Crystal & System & Theory & Remark & Result \\
\hline
gaseous ReOF3 & name: trifluorooxorhenium & ωB97M-V//ωB97X-D3(BJ) & not checked against measurements; spin-contaminated & anion vertical detachment energy 3.61 eV \\
initially bare Cu(111), after adsorbing 1.5 Br per nm² & 0.66 nm² cell & r²SCAN+rVV10 & - & broken back-bond count per simulation cell 0.0 \\
Cl-covered Co(0001) (7.1 Cl atoms per nm² on the terrace) & etch step *CoCl2 + *Cl → CoCl3(g) (the Co is an adatom, and takes Cl from the terrace), 0.84 nm² slab cell & transition-state theory on RPBE//r²SCAN+rVV10 & not checked against measurements; the products lie above the transition state & log10 of the barrier-crossing rate constant in s⁻¹ from the initial state, 25 °C 10.6; log10 of the barrier-crossing rate constant in s⁻¹ from the initial state, 250 °C 11.4; log10 of the barrier-crossing rate constant in s⁻¹ from the initial state, 600 °C 11.8 \\
gas-phase reaction RuI → Ru + I & - & ωB97M(2)//PBE0-D3(BJ) & not checked against measurements; spin-orbit coupling is treated only roughly & bond strength as the dissociation enthalpy at T = 298 K 258.1 kJ mol⁻¹ \\